{"formula": "ordered Mg0.8Zn0.2S", "sg": "R3m", "xc": "SevenNet-l3i5 (machine-learned potential)", "average volume per atom [Å^3/atom]": 23}
{"formula": "β-oxygen", "case": "+1% biaxial strain parallel to (0001)", "xc": "r2SCAN meta-GGA", "net spin moment [μB per atom]": 1.0}
{"formula": "ScMnGe", "sg": "P4/nmm", "xc": "SevenNet-l3i5 (machine-learned potential)", "K_0 [GPa]": 93}
{"formula": "Ba2AgGa2O6", "sg": "C2/m", "xc": "LAK", "remark": "doubtful: it includes the strain energy of another functional's geometry", "ΔE_f [eV per atom]": -2.1}
{"formula": "IrCo2Ni8", "sg": "C2/m", "case": "-3% uniaxial strain along [010]", "xc": "PET-OMat-S (machine-learned potential)", "average volume per atom [Å^3/atom]": 11}
{"formula": "ScPd2Ni", "sg": "P4/mmm", "case": "spins alternating (100) planes", "xc": "DFT (PBEsol)", "lattice parameter c [Å]": 3.906, "ρ [g/cm3]": 9.156, "average distance from each atom to its closest neighbor [Å]": 2.712}
{"formula": "Ga3B3As4Bi2", "sg": "P3m1", "xc": "TASK", "density of states within about 0.4 eV of the Fermi energy [states/eV per atom]": 0.180}
{"formula": "germanium(II) oxide (GeO)", "sg": "P4/nmm", "xc": "HSE06+BSE", "reflectivity R(λ = 589 nm) [%]": 25.34, "refractive index at 589 nm": 3.027, "observed": "GeO (amorphous): refractive index 1.78"}
{"formula": "Ba3SrGe2O8", "sg": "Amm2", "case": "+1.5% shear, axes [100] and [010]", "xc": "HSE06 hybrid DFT", "theoretical band gap E_g [eV]": 4.3}
{"formula": "TiSn2NbSe8", "sg": "P3m1", "case": "-2% biaxial strain parallel to (0001)", "xc": "r²SCAN+D3(BJ)", "density of states within about 0.4 eV of the Fermi energy [states/eV per atom]": 0.263, "E(ε) − E(0) [meV per atom]": 9.162, "mean in-plane stress (negative in compression) [GPa]": -3.138}
{"formula": "Hf3Ta2NbN6", "sg": "P3m1", "xc": "TM", "remark": "doubtful: it includes the strain energy of another functional's geometry", "ΔE_f [eV per atom]": -1.5}
{"formula": "ordered Mg0.25Hg0.75Se", "sg": "Pc", "case": "[001] axis strained by +2%, remaining dimensions unchanged", "xc": "r2SCAN meta-GGA", "average distance from each atom to its closest neighbor [Å]": 2.643, "minimum first-shell coordination distance d_min of Hg [Å]": 2.684, "longest Hg bond length in the first coordination shell [Å]": 2.709}